Task: estimate the hybrid DFT (HSE06) result for Li2Be2SbAs in P3m1.
Answer: theoretical band gap 1.50 eV